| crystal | symmetry | method | mean atomic volume [A^3/atom] |
|---|---|---|---|
| HfZrO4 | P21 | MACE-MPA-0 (machine-learned potential) | 12 |